First-principles data

PBEsol predicts that trigonal C6Mo2Si3Zr (P3m1) has an enthalpy of formation of 0.10 eV per atom.

r²SCAN gives Sc3Co2Ga (P4/mmm) (spins ferromagnetic) (remark: doubtful: it includes the strain energy of another functional's geometry) an enthalpy of formation of -0.46 eV per atom.